(11-20)-oriented 4H-SiC with its surface capped by H atoms, reaction CH4(g) + H* → CH3* + H2(g) (exchange with a surface group; the two bonds swap partners) at a surface Si atom, A_cell = 1.07 nm²; r2SCAN+rVV10; TS bond length of the new C-Si bond: 2.26 Å; H–H separation in the transition state (bond formed in the reaction): 0.98 Å; TS bond length of the scissile C-H bond: 1.47 Å; TS bond length of the scissile Si-H bond: 1.70 Å; saddle-point imaginary-mode frequency (lower bound): 1348 cm-1